Calculated properties

According to vdW-DF3-opt2, a Mg dopant on an In site (Mg_In) (site 4 of 4) in In4Ga2N3As3 (P3m1) (substitution level 1/16) (remark: doubtful: it includes the strain energy of another functional's geometry) has a substitution energy E_sub of -1.33 eV.
At the optPBE-vdW level, CaCo2SiP (I4mm) shows a N(E) within ~0.4 eV of EF of 0.633 states/eV per atom.
According to HSE06, a neutral missing Ge atom (v_Ge) (5-fold site) in Ca2PdCu4Ge3 (P-4m2) (relative to the pure elements, supercell of 30 atoms) (remark: doubtful: it includes the strain energy of another functional's geometry) has a formation energy of 0.66 eV.
At the HSE06 level, BaCa4Te5 (C2/m) shows a formation enthalpy of -1.86 eV atom⁻¹.
At the r2SCAN level, a neutral As-on-Sb antisite in In4As3Sb (I-42m) (32-atom cell) shows a computed HOMO-LUMO gap of 0.000 eV.
At the r2SCAN level, chalcopyrite AgTlS2 shows an elastic stiffness coefficient c44 of 19.21 GPa, a VRH Poisson's ratio of 0.388, a longitudinal sound velocity vl (polycrystalline) of 3.426 km/s, a polycrystalline transverse sound velocity of 1.465 km/s and a Debye temperature from elastic constants of 167.1 K.
According to HSE06, a ZnReF6(11-20) slab (R-3) (7.8 Å thick) has a computed VBM–CBM gap of 3.01 eV.
At the HSE06 level, a Ti3Ir2Pd(101) slab (P4/mmm) (11.1 Å thick) shows a computed VBM–CBM gap of 0.00 eV.